Calculated properties

A Zn atom (bonded to 4 O; 2.56 Å from the defect) at an O vacancy holding one H (charge +1; as H on metal; the missing O was bonded to 4 Zn; nearest metals Zn at 1.8 Å, Zn at 1.9 Å, Zn at 2.6 Å, Zn at 2.7 Å and Zn at 3.1 Å) in non-crystalline Ga-Zn oxide of metal composition Ga:Zn = 1:5 was studied in DFT-r2SCAN (remark: not checked against measurements; a learned potential made the glass; without the cell's charged background, about 0.2 eV higher per unit of positive charge; with the core hole its sign may differ), where its initial-state Zn 1s binding-energy shift (relative to its element's mean in the defect-free film) equals -0.07 eV and its initial-state Zn 1s binding-energy shift (relative to the same atom without the defect) equals 0.21 eV.

A Zn atom (bonded to 4 O; to 5 O without the defect; 3.68 Å from the defect) at an O vacancy holding one H (charge -1; as H on metal; the missing O was bonded to 1 Ga and 3 Zn; nearest metals Ga at 1.8 Å, Zn at 2.1 Å, Zn at 2.2 Å, Zn at 2.8 Å and Zn at 3.2 Å) in non-crystalline Ga-Zn oxide of metal composition Ga:Zn = 1:2 was studied in DFT-r2SCAN (remark: not checked against measurements; a learned potential made the glass; metals trap two of the electrons, and in HSE06 such forms are almost never as stable as charge +1; without the cell's charged background, about 0.2 eV higher per unit of positive charge; with the core hole its sign may differ), where its initial-state Zn 1s binding-energy shift (relative to its element's mean in the defect-free film) equals 0.28 eV and its initial-state Zn 1s binding-energy shift (relative to the same atom without the defect) equals 0.09 eV.